First-principles data

r2SCAN+rVV10 run on SrTiO3(001) (tetragonal, SrO-terminated), bare before adsorption of 5.0 HBr per nm², A = 1.21 nm² per surface cell (remark: a rebuilt layer, which a real surface needn't reach; from a provisional projection) finished: mean ICOHP of the intact back bonds to Sr, Ti before the modification (surface O bonded to 1 H of the added atoms) = -2.21 eV, mean ICOHP of the intact back bonds to Sr, Ti after the modification (surface O bonded to 1 H of the added atoms) = -1.50 eV